Formula, Case, Theory, Remark, Result
aqueous cleavage of the Si-N bond of Si(NH2)3-N(SiH3)2 (a cluster model of silicon nitride) by water (helped by NH4⁺), "3 extra explicit H2O, [etchant] = 1 M, associative pathway", r2SCAN-D4/SMD//B3LYP-D4, "this method missed its lab check; in ωB97M-V/SMD it lies below a neighboring minimum, so is no barrier from that side", Gibbs free energy of TS5 (H transfer) relative to the separated reactants at 25 °C 5.9 kJ/mol
H3PO4-assisted hydrolysis of the Si–O bond in the silicon oxynitride cluster model SiF3-OSi(NH2)3 in aqueous solution, "3 extra explicit H2O, [etchant] = 1 M, associative pathway", PBE0-D3(BJ)/SMD//B3LYP-D4, this method missed its lab check, "Gibbs free energy of TS5 (H transfer) relative to the separated reactants at 25 °C 7.3 kJ/mol; relative Gibbs energy of intermediate 5 (adduct, 25 °C, separated reactants = 0) -0.1 kJ/mol; TS6 Gibbs energy vs. free reactants (Si-O bond rupture, 25 °C) 8.4 kJ/mol; product-complex free energy at 25 °C, referenced to the free reactants -23.8 kJ/mol"
the aqueous cleavage of the Si-O bond of SiF3-OSiH3 (a cluster model of SiO2) by HO2⁻ (keeping its O-O bond), "3 further explicit waters, etchant at 1 mol/L, associative path", LC-ωPBE-D3(BJ)/SMD//B3LYP-D4, "this method missed its lab check; in ωB97M-V/SMD it lies below a neighboring minimum, so is no barrier from that side", relative free energy ΔG of the Si–O bond-breaking transition state TS5 at 25 °C (separated reactants taken as zero) -24.1 kJ/mol
Si-N cleavage reaction in the SiN_x wet etch by aqueous H3PO4 (model cluster Si(NH2)2F-NHSiH3), "6 extra explicit H2O, [etchant] = 1 M, associative pathway", ωB97M-V/C-PCM//B3LYP-D4, "this method missed its lab check; in ωB97M-V/SMD it lies below a neighboring minimum, so is no barrier from that side", Gibbs free energy of TS5 (H transfer) relative to the separated reactants at 25 °C -60.6 kJ/mol
the aqueous cleavage of the Ge-O bond of GeF3-OSiH3 (a cluster model of SiGe's oxide) by HF, "3 further explicit waters, etchant at 1 mol/L, associative path", LC-ωPBE-D3(BJ)/SMD//B3LYP-D4, this method missed its lab check, "relative free energy ΔG of the Ge–O bond-breaking transition state TS5 at 25 °C (separated reactants taken as zero) -3.5 kJ/mol; product-complex free energy at 25 °C, referenced to the free reactants -43.7 kJ/mol"
Ge-O bond breaking by OH⁻(aq) in GeO2 modeled as a Ge(OH)F2-OGe(OH)3 cluster, "3 extra explicit H2O, [etchant] = 1 M, associative pathway", LC-ωPBE-D3(BJ)/SMD//B3LYP-D4, this method missed its lab check, "ΔG(TS5) vs. separated reactants (2 H transfers, 25 °C) -40.1 kJ/mol; relative Gibbs energy of intermediate 5 (adduct, 25 °C, separated reactants = 0) -59.0 kJ/mol; TS6 Gibbs energy vs. free reactants (Ge-O bond rupture, 25 °C) -55.5 kJ/mol; product-complex free energy at 25 °C, referenced to the free reactants -91.1 kJ/mol"
H3PO4-facilitated splitting of the Si–N linkage of Si(NHSiH3)2(OH)-NHSiH3 (a molecular model of silicon nitride) by water in aqueous media, "3 extra explicit H2O, [etchant] = 1 M, associative pathway", LC-ωPBE-D3(BJ)/SMD//B3LYP-D4, this method missed its lab check; the vibrations don't confirm a saddle, relative free energy ΔG of the Si–O bond-breaking transition state TS5 at 25 °C (separated reactants taken as zero) 43.9 kJ/mol
the aqueous cleavage of the Si-N bond of Si(CH3)(NH2)2-NHSiH3 (a cluster model of SiCN) by HF, "3 further explicit waters, etchant at 1 mol/L, associative path", ωB97M-V/C-PCM//B3LYP-D4, "this method missed its lab check; in ωB97M-V/SMD it lies below a neighboring minimum, so is no barrier from that side", Gibbs free energy of TS5 (H transfer) relative to the separated reactants at 25 °C 4.3 kJ/mol
Si-N cleavage reaction in the SiN_x wet etch by aqueous H3PO4 (model cluster Si(NH2)F2-NHSiH3), "3 extra explicit H2O, [etchant] = 1 M, associative pathway", ωB97M-V/C-PCM//B3LYP-D4, this method missed its lab check, "relative free energy ΔG of the Si–N bond-breaking transition state TS5 at 25 °C (separated reactants taken as zero) -20.3 kJ/mol; product-complex free energy at 25 °C, referenced to the free reactants -55.5 kJ/mol"
the aqueous cleavage of the Si-N bond of Si(NH2)2F-NHSiH3 (a cluster model of silicon nitride) by water, "3 further explicit waters, in pure water, associative path", DLPNO-CCSD(T)/CBS//B3LYP-D4 plus ωB97M-V/SMD solvation, this method missed its lab check; the vibrations don't confirm a saddle, relative free energy ΔG of the Si–N bond-breaking transition state TS5 at 25 °C (separated reactants taken as zero) 25.6 kJ/mol
Si-O bond breaking by H2PO4⁻(aq) in SiO2 modeled as a Si(OSiH3)F2-OSiH3 cluster, "3 extra explicit H2O, [etchant] = 1 M, associative pathway", PBE0-D3(BJ)/SMD//B3LYP-D4, this method missed its lab check, "relative free energy ΔG of the Si–O bond-breaking transition state TS5 at 25 °C (separated reactants taken as zero) 46.5 kJ/mol; product-complex free energy at 25 °C, referenced to the free reactants 19.4 kJ/mol"
the aqueous cleavage of the Si-N bond of Si(NH2)3-N(CH3)SiH3 (a cluster model of SiCN) by acid hydrolysis with H3O⁺, "3 further explicit waters, etchant at 1 mol/L, associative path", ωB97M-V/C-PCM//B3LYP-D4, "this method missed its lab check; in ωB97M-V/SMD it lies below a neighboring minimum, so is no barrier from that side", Gibbs free energy of TS5 (H transfer) relative to the separated reactants at 25 °C -55.8 kJ/mol
"Si nitride Si-N bond cleavage by F⁻ (Si(NH2)F2-NHSiH3 cluster, water as solvent)", "3 extra explicit H2O, [etchant] = 1 M, associative pathway", DLPNO-CCSD(T)/CBS//B3LYP-D4 plus ωB97M-V/SMD solvation, "this method missed its lab check; in ωB97M-V/SMD it lies below a neighboring minimum, so is no barrier from that side", Gibbs free energy of TS5 (H transfer) relative to the separated reactants at 25 °C 12.1 kJ/mol
Si-N cleavage reaction in the SiN_x wet etch by aqueous HF (model cluster Si(NH2)3-N(SiH3)2), "3 extra explicit H2O, [etchant] = 1 M, associative pathway", DLPNO-CCSD(T)/CBS//B3LYP-D4 plus ωB97M-V/SMD solvation, "this method missed its lab check; in ωB97M-V/SMD it lies below a neighboring minimum, so is no barrier from that side", relative free energy ΔG of the Si–N bond-breaking transition state TS5 at 25 °C (separated reactants taken as zero) 14.8 kJ/mol
aqueous cleavage of the Si-O bond of SiF3-OGe(OH)3 (a cluster model of SiGe's oxide) by water (helped by H3PO4), "3 extra explicit H2O, [etchant] = 1 M, associative pathway", r2SCAN-D4/SMD//B3LYP-D4, "this method missed its lab check; in ωB97M-V/SMD it lies below a neighboring minimum, so is no barrier from that side", "Gibbs free energy of TS5 (H transfer) relative to the separated reactants at 25 °C 16.2 kJ/mol; TS6 Gibbs energy vs. free reactants (Si-O bond rupture, 25 °C) 20.6 kJ/mol"
H3PO4-facilitated splitting of the Si–N linkage of Si(NH2)3-NHSiH3 (a molecular model of silicon nitride) by water in aqueous media, "3 extra explicit H2O, [etchant] = 1 M, associative pathway", PBE0-D3(BJ)/SMD//B3LYP-D4, this method missed its lab check, "Gibbs free energy of TS5 (H transfer) relative to the separated reactants at 25 °C -36.2 kJ/mol; relative Gibbs energy of intermediate 5 (adduct, 25 °C, separated reactants = 0) -45.4 kJ/mol; TS6 Gibbs energy vs. free reactants (Si-N bond rupture, 25 °C) -19.0 kJ/mol; product-complex free energy at 25 °C, referenced to the free reactants -116.9 kJ/mol"
the aqueous cleavage of the Ge-O bond of GeF3-OSiH3 (a cluster model of SiGe's oxide) by H3PO4, "3 further explicit waters, etchant at 1 mol/L, associative path", ωB97M-V/SMD//B3LYP-D4, this method missed its lab check, "relative free energy ΔG of the Ge–O bond-breaking transition state TS5 at 25 °C (separated reactants taken as zero) 1.5 kJ/mol; product-complex free energy at 25 °C, referenced to the free reactants -17.2 kJ/mol"
breaking of the Si-N bond by NH2O⁻(aq) in SiN_x modeled as the cluster Si(NH2)2F-NHSiH3, "3 extra explicit H2O, [etchant] = 1 M, associative pathway", ωB97M-V/SMD//B3LYP-D4, "this method missed its lab check; in ωB97M-V/SMD it lies below a neighboring minimum, so is no barrier from that side; the vibrations don't confirm a saddle", relative free energy ΔG of the Si–N bond-breaking transition state TS5 at 25 °C (separated reactants taken as zero) 26.8 kJ/mol
the aqueous cleavage of the Si-N bond of Si(NH2)3-NHSiH3 (a cluster model of silicon nitride) by HF with H3PO4, "3 further explicit waters, etchant at 1 mol/L, its parts already together, associative path", LC-ωPBE-D3(BJ)/SMD//B3LYP-D4, this method missed its lab check, "Gibbs free energy of TS5 (H transfer) relative to the separated reactants at 25 °C -124.0 kJ/mol; relative Gibbs energy of intermediate 5 (adduct, 25 °C, separated reactants = 0) -133.8 kJ/mol; TS6 Gibbs energy vs. free reactants (Si-N bond rupture, 25 °C) -85.0 kJ/mol; product-complex free energy at 25 °C, referenced to the free reactants -131.2 kJ/mol"